{"compound": "TaWSe3Te", "space_group": "P3m1", "system": "+1.2% biaxial strain in the (0001) plane", "method": "rev-vdW-DF2", "strain normal to the (0001) plane [%]": -0.587}